Computed values

Formula & Space group & Case & Functional & Remark & Result \\
\hline
H-covered Si(001)-2×1 & - & neutral Bi atom on Si's site, 2.36 nm² cell & HSE06-D3(BJ)//r2SCAN+rVV10 & its k-points omit Γ, so the gap may be too wide; the dopant has lost some of that site's bonds & calculated gap of the thin slab with its surface states (with Bi in the top atomic layer) 1.45 eV; highest occupied level of the slab (with Bi in the top atomic layer, relative to vacuum) -5.18 eV; lowest unoccupied level of the slab (with Bi in the top atomic layer, relative to vacuum) -3.74 eV \\
amorphous SiO2 with 4.1 OH/nm² & - & reaction Ru(dmbd)(CO)3 → Ru(dmbd)(CO)2* + CO (Ru(dmbd)(CO)3 = tricarbonyl(2,3-dimethylbutadiene)ruthenium) at a full inhibitor layer of trimethoxy(propyl)silane (bound by Si(nPr)(OMe)3 + H* → SiC5H13O2* + CH4O; 2.8 per nm²), less one molecule per cell,, 1.45 nm² cell & rev-vdW-DF2//r2SCAN+rVV10 & not checked against measurements; from a constrained structure, not a true saddle; one patch of a glass that a learned potential made; the products lie above the transition state; the slab has a lower form & ETS relative to the separated reactants 1.48 eV \\
amorphous InGaZnO4 & - & Ga atom (bonded to 4 O; 2.67 Å from the defect) at an O vacancy holding two H (charge +2; as one H on metal and a hydroxyl; the missing O was bonded to 3 In and 1 Zn; nearest metals In at 2.0 Å, In at 2.3 Å, In at 2.4 Å, Zn at 2.4 Å and Zn at 3.0 Å) & HSE06 on r2SCAN geometries & such values missed their lab check; a learned potential made the glass & ⁷¹Ga quadrupolar coupling constant C_Q 19.2 MHz \\
ligand-dissociation step Ir(cyclo[C(CH2)CHCHCHCH])* ⟶ Ir* + cyclo[C(CH2)CHCHCHCH]* at the Ir(111) surface & - & - & harmonic transition-state theory on optB88-vdW//rev-vdW-DF2 & the same calculation in rev-vdW-DF2 missed its lab check on barriers & decadic logarithm of the forward rate coefficient in s⁻¹ at 200 °C 0.5; decadic logarithm of the forward rate coefficient in s⁻¹ at 300 °C 2.4; decadic logarithm of the forward rate coefficient in s⁻¹ at 400 °C 3.8; log₁₀(k_−1/s⁻¹), reverse step, per site with θ = 1 for each reacting adsorbate, T = 300 °C 4.4 \\
the gas-phase ion-pair formation e⁻ + SiH2BrI → SiHBrI⁺ + H⁻ + e⁻ & - & - & CCSD(T)//ωB97X-D3(BJ) & not checked against measurements & minimum energy thermochemically required for the reaction at 0 K 10.50 eV \\
freestanding (110)-oriented HfO2 thin film 8 cation layers thick, cut from the ferroelectric orthorhombic Pca2_1 phase & - & polar axis c, with 1 NH3 taken up on each face per 36 Å² cell & one-shot HSE06 on r2SCAN+rVV10 orbitals and geometries & not checked against measurements; sensitive to the arrangement of H; the k-mesh can miss a band edge & E_vac − E_CBM(bulk) averaged over both faces 0.81 eV \\
wurtzite gallium nitride & P6_3mc, hexagonal & V_Ga-V_N associate, net spin 1 μB at charge -1 and 0 μB at charge -2 & r2SCAN + one-dimensional multiphonon theory with HSE06 coupling & from an extrapolated curve; other routes probably dominate; such values missed their lab check badly, and real capture can be far faster & hole capture cross section by direct multiphonon emission at 300 K for the defect in charge state -2 3.2e-19 cm² \\
gas-phase reaction HfCpCl3 + Si(NH2)4 → Hf(NHSi(NH2)3)Cl3 + CpH & - & second reactant: a molecular model of an amino group; surface modeled: silicon nitride & ωB97M-V//ωB97X-D3(BJ) & not checked against measurements; another of the model's groups binds in the highest saddle, which may lie too low & enthalpic barrier at 298 K from infinitely separated reactants along the singlet reaction path 51.5 kJ mol⁻¹ \\